First-principles data

formula & symmetry & system & theory & result & expt. \\
\hline
Li4Fe2Zr2O9 & P-1 & - & r2SCAN+U & mean atomic volume 10.6 Å³/atom & - \\
CdCs$_{3}$Br$_{5}$ & I4/mcm & - & DFT (r2SCAN) & magnetic moment 0.00 μ_B/atom & - \\
CuNiO$_{5}$P & C2/m & element: Li & DFT (r2SCAN) & average Li binding energy at interstitial sites 3.50 eV per atom; average Li insertion potential vs. Li metal 3.50 V; relative volume change on filling with lithium 2.5 %; lithium uptake in atoms per formula unit 0.5; energy above the convex hull of competing phases when fully loaded with lithium 65 meV atom⁻¹ & - \\
SmNa$_{3}$Br$_{6}$ & R$\bar{3}$ & - & r2SCAN+rVV10 & formation energy -1.92 eV per atom & - \\
BaAlSiH & Pmn21 & - & r2SCANh & calculated E$_{g}$ 1.28 eV & - \\
PdRbF$_{4}$ & C2/c & - & DFT (r2SCAN) & largest local moment 0.52 μB; saturation magnetization 0.00 T; E(lowest non-FM order) − E(FM) -90.9 meV per magnetic atom & - \\
BiCs$_{2}$F$_{5}$ & I4mm & - & DFT (r2SCAN) & calculated E$_{g}$ 5.44 eV & - \\
YB$_{2}$C$_{2}$ (111) surface & P4/mbm & - & DFT (r2SCAN) & vacuum work function 3.34 eV & - \\
ilmenite-type SnCaO$_{3}$ & - & - & r2SCANh & calculated minimum vertical gap between the valence and conduction bands 5.01 eV; mass density 5.18 g cm⁻³; decomposition energy ΔE$_{d}$ (compound minus competing phases) 16 meV atom⁻¹ & SnCaO3 (perovskite type, Pnma): density 5.572 g/cm³ (X-ray cell volume) \\
Al$_{2}$Si$_{3}$O$_{8}$F$_{2}$ & P1 & - & DFT (r2SCAN) & magnetic moment 0.00 μ_B/atom & - \\
InPt$_{2}$Sc$_{2}$ & C2/c & - & DFT (r2SCAN) & magnetic moment 0.00 μ_B/atom & - \\
Cs2LiMoCl6 & Imm2 & - & r2SCAN+U+rVV10 & magnetic moment 0.00 μ_B/atom & - \\
Pt$_{2}$CaSr & Cmcm & - & DFT (PBE) & mass density 8.55 g cm⁻³; decomposition energy ΔE$_{d}$ (compound minus competing phases) 81 meV atom⁻¹; atomisation energy per atom 4.42 eV per atom; total density of states (TDOS) at E$_{F}$ 0.34 per eV per atom & - \\
InBa$_{2}$O$_{3}$F & P4/nmm & - & r2SCAN+rVV10 & magnetic moment 0.00 μ_B/atom & - \\
PtI3Cl & P-1 & - & hybrid DFT (HSE06) & calculated E$_{g}$ 1.40 eV & - \\
CuLuBaTe$_{2}$S & Cmcm & - & hybrid DFT (HSE06) & calculated minimum vertical gap between the valence and conduction bands 1.79 eV & - \\